Computed values

Formula & Space group & System & Theory & Remark & Result \\
\hline
Ni9Ge & P4/m, No. 83 & double counting: fixed, bands: pbesol, kelvin: 600 & PBEsol+DMFT at 600 K with a fixed double counting, paramagnetic & - & band gap of the paramagnetic state from DMFT 0.0 eV; m*/m_DFT from DMFT 1.85; Sommerfeld parameter γ per f.u. in dynamical mean-field theory (DMFT) 85.8 mJ/(mol K²); largest long-lived local moment along one axis in paramagnetic DMFT 0.28 Bohr magnetons; highest DMFT-calculated instantaneous local moment along the quantization axis 1.04 Bohr magnetons \\
NaPdZn & P4/nmm & - & r2SCAN meta-GGA & - & E_f -0.4 eV/atom \\
Fe3(PO4)(OH)6·6H2O & P1, No. 1 & - & r2SCAN+U+rVV10 & - & E_f -1.3 eV/atom \\
Ti2AsF & Cmcm & - & r2SCAN+rVV10 & the magnetic order is undecided & magnetic moment per atom 0.0 μB/atom \\
LaYRhAl4Si2 & Amm2, No. 38 & - & r2SCAN meta-GGA & - & E_f -0.5 eV/atom \\
SrScRhS4 & Pnma, No. 62 & - & r2SCAN meta-GGA & - & E_f -1.7 eV/atom \\
SnS6 & P-1, No. 2 & - & HSE06 hybrid DFT & - & calculated band gap Eg 1.6 eV \\
MnWO4(SeO3) & P21/c, No. 14 & - & HSE06+D3 & - & calculated band gap Eg 2.8 eV \\